DFT results

[r2SCAN50] Sn2ZrS6 (space group No. 163): calculated band gap = 4.14 eV
[LAK] Ruddlesden–Popper V2Sr3O7 (space group No. 139), at 4.5 gigapascals: density of states within about 0.4 eV of the Fermi level = 0.321 states/eV per atom, spin polarisation near the Fermi level = 95.58 %, largest spin moment on one atom = 1.004 μB
[PET-OMat-S (machine-learned potential)] Ag3PdSr4 (space group No. 166): lowest optical phonon at the zone centre (negative if imaginary) = 46.99 cm⁻¹
[HSE06] GaYZnSe2Te2 (space group No. 5): calculated band gap = 1.81 eV
[r²SCAN] RhRuZrMg (space group No. 111): density of states within about 0.4 eV of the Fermi level = 0.485 states/eV per atom
[AM05] rubidium tribromide (RbBr3) (space group No. 166): calculated band gap = 2.14 eV
[PET-OMat-S (machine-learned potential)] CuNa2Br4 (space group No. 65): formation energy = -1.10 eV per atom
[SCAN] SnGe3SSe3 (space group No. 107) (remark: doubtful: it includes the strain energy of another functional's geometry): formation energy = -0.20 eV per atom
[CHGNet 0.3.0 (machine-learned potential)] V5Mo3 (space group P4/mmm), +2.4% uniaxial strain along [001]: energy relative to the unstrained cell = 2.829 meV/atom, uniaxial stress, positive in tension = 2.757 GPa
[BEEF-vdW] lanthanum monogermanide (LaGe) (space group No. 194), starting model isostructural with NiAs (remark: doubtful: it includes the strain energy of another functional's geometry): formation energy = -0.48 eV per atom
[r²SCAN] AuAs3O6 (space group No. 10): formation energy = -0.67 eV per atom
[rev-vdW-DF2] Ge3SiC4 (space group No. 187), +2% uniaxial strain parallel to [11-20]: electron effective mass = 0.36 electron masses
[SOGGA] rhombohedral aluminum carbide: formation energy = -0.04 eV per atom; vs observed: formation enthalpy = -215.8 kJ/mol, or -0.3195 eV/atom (298 K)
[GGA-PBEsol] GaNi2Cr (space group No. 123): lowest optical phonon at the zone centre (negative if imaginary) = 165.2 cm⁻¹
[HSEsol] Fe6TiGe4Si2 (space group No. 191), [1-100] axis strained by +3%, remaining dimensions unchanged: magnetic moment = 0.01 μB per atom
[r²SCAN] Mn2HfBa3O9 (space group No. 156) (remark: doubtful): hole mass (harmonic mean over directions) = 1.449 m_e